Simulation summary

[TM] Ba3InO in Pm-3m, +1% biaxial strain in the (001) plane: N(E) within ~0.2 eV of EF = 0.988 states/eV per atom, strain energy = 1.047 meV atom⁻¹, mean biaxial stress (tension positive) = 0.514 GPa